DFT results

r2SCAN gives a (1 0 0) slab of orthorhombic hafnium oxide in Pca2₁, #29 (polar orthorhombic structure, axes b < c < a, 15.7 Å slab, relaxed in the 1×1 cell, cut between atomic planes 0.17 Å apart, with O outermost on both sides, for the Hf atom 0.94 Å below the outermost atom) (remark: may depend on the slab's thickness; not fully relaxed) an outward displacement from the ideal bulk position of -0.03 angstrom, a displacement parallel to the surface from the ideal bulk site of 0.04 angstrom, a q_Bader of 2.58 e and a shortest hafnium-oxygen distance of 1.968 angstrom.